Simulation summary

We ran PBEsol on r²SCAN+rVV10 geometries on a freestanding (100)-oriented tetragonal HfO2 (P42/nmc) thin film with a thickness of 8 cation layers (indices for (a, b, c) = (3.6, 3.6, 5.2) Å, substitutional NH on O sites, 3 per 37 Å² on each side) (remark: not checked against measurements; it may have no barrier to the lower form; sensitive to the arrangement of H; only metastable) and found that its absolute difference in E_vac between the top and bottom surfaces is 0.00 eV.

When a slab model of the orthorhombic Pca21 ZrO2 (010) surface (free-standing, 6 cation layers) (polar axis ∥ c, 1 O removed and 1 NH put in instead at each surface of a 27 Å² cell) is calculated with r²SCAN on r²SCAN+rVV10 geometries (remark: not checked against measurements; sensitive to the arrangement of H), the absolute difference in E_vac between the top and bottom surfaces is 0.00 eV.